Calculated properties

| Formula | Symmetry | Case | Method | Remark | Mean distance from C to 3 O neighbours (for the defect's C) [Å] | Net spin moment [μB] |
|---|---|---|---|---|---|---|
| quartz (silica) | #154 | C_{Si}-Zr_{Si} complex, defect charge 0, C1 point symmetry | DFT (r2SCAN) | the structure may be metastable in r2SCAN | 1.379 | 0 |